Calculated properties

With RPBE//rev-vdW-DF2, we obtain for the reaction Ru(chd)(CO)3* → Ru(chd)(CO)2* + CO* on Ru(10-15) precovered with 1.2 chd per nm² (1.69 nm² cell, chd: 1,3-cyclohexadiene) a transition-state energy referenced to the vapor-phase reactant of -0.51 eV and a transition-state energy relative to that on the clean surface, both referenced to the gas phase of 0.79 eV. Calculations on the reaction HCOOH* → HCO* + OH* on Mo(110) precovered with 2.7 N(CH3)2 per nm² (1.12 nm² cell) with rev-vdW-DF2 (remark: this method missed its lab check on clean surfaces' barriers; any barrier to entering the layer is left out) yield a transition-state energy referenced to the vapor-phase reactant of -1.40 eV. With optB88-vdW//rev-vdW-DF2, we obtain for the reaction Rh(EtCp)(cod)* → Rh(cyclo[C(CHCH3)CHCHCHCH])(cod)* + H* on Rh(111) precovered with 5.7 NH per nm² (1.57 nm² cell, cod: 1,5-cyclooctadiene) (remark: the same calculation in rev-vdW-DF2 missed its lab check on clean surfaces' barriers; any barrier to entering the layer is left out) a transition-state energy referenced to the vapor-phase reactant of 0.22 eV.